First-principles data

- rhombohedral CsO₃RbSn₂ (R-3m, no. 166): MS2 hole effective mass (harmonic mean over directions) 0.255 m_0
- orthorhombic CClN (Imm2, no. 44): rVV10 hole effective mass (harmonic mean over directions) 1.452 m_0
- rhombohedral Cd₄MgS₃Se₂ (R3m, no. 160): SCAN+rVV10 hole effective mass (harmonic mean over directions) 0.377 m_0
- Ba3Sr2PbO6 (C2): rMS-RPBEl (remark: doubtful) hole effective mass (harmonic mean over directions) 1.094 m_0
- monoclinic C₅H₆N₄O (P2₁, no. 4): r²SCAN+D3(BJ) (remark: doubtful) hole effective mass (harmonic mean over directions) 7.537 m_0
- double perovskite BYNO, +0.5% uniaxial strain along [111]: GLLB-SC (remark: doubtful) hole effective mass (harmonic mean over directions) 1.775 m_0
- monoclinic Cd₃Cl₃Sb (Pm, no. 6): DFT-r2SCAN hole effective mass (harmonic mean over directions) 0.268 m_0, Voigt–Reuss–Hill shear modulus 6.61 GPa, E_Hill 17.31 GPa, isotropic Poisson ratio (VRH) 0.309, longitudinal wave velocity of the polycrystalline aggregate 2.440 km/s
- SnFBr (P21/m): vdW-DF-cx hole effective mass (harmonic mean over directions) 0.497 m_0